Computed values

Formula & Symmetry & Functional & Holes' distance to the next band at their edge [eV] \\
\hline
Ag2ZnSiO4 & Pc & a calculation of effective masses (r²SCAN on HSE06's structure, without spin-orbit coupling) & 0.10 \\
TlTaO3 & C2/m & a calculation of effective masses (r²SCAN on HSE06's structure, without spin-orbit coupling) & 0.23 \\
SrCaSn & Pnma & r2SCAN meta-GGA & 0.39 \\
Cd3TeS2 & Fdd2 & a calculation of effective masses (r²SCAN on HSE06's structure, without spin-orbit coupling) & 0.08 \\